Computed values

We ran DFT-r2SCAN on PtPdBaGe₂ [I4̄m2] and found that its σ_abs/V for a small spherical nanoparticle in water at λ = 400–700 nm is 28 μm²/μm³ and its σ_abs/V for a small spherical nanoparticle in water at λ = 700–1350 nm is 7.5 μm²/μm³.